Formula  Symmetry  Theory  Result
NiCr2O6  P-1  r²SCAN+U shifted to the HSE06 gap  static refractive index n(0) 2.38; high-frequency dielectric constant ε_∞ 5.65; refractive index at 589 nm 2.56; birefringence in the long-wavelength limit 0.113; Δn at 589 nm 0.090; optical absorption edge at 1 μm⁻¹ (direct transitions only) 2.61 eV
dicobalt chloride trihydroxide  C2/m  r²SCAN+U  K/G 2.36; longitudinal sound velocity 5.21 km/s; transverse wave speed c_T 2.71 km/s; Debye sound velocity v_D 3.03 km/s; Debye temperature 407 K; minimum lattice thermal conductivity κ_min 1.2 W/(m·K)